When the reaction O-H* + Ru(EtCp)2 → O-Ru(EtCp)* + EtCpH (Ru(EtCp)2 = bis(ethylcyclopentadienyl)ruthenium) at a full inhibitor layer of 3-hexyne (bound by hexyne + H* → C6H11*; 2.7 per nm²) on a-TiO2 with a surface OH coverage of 4.1 per nm² (lateral cell area: 1.46 nm²) is calculated with HSE06-D3(BJ)//r²SCAN+rVV10 (remark: not checked against measurements; an unconfirmed saddle; one patch of a glass that a learned potential made), the transition-state energy relative to the separated reactants is 2.90 eV, the E_a from the adsorbed state is 3.60 eV and the ΔE_TS, inhibited minus uninhibited surface, each at its best site is 2.56 eV.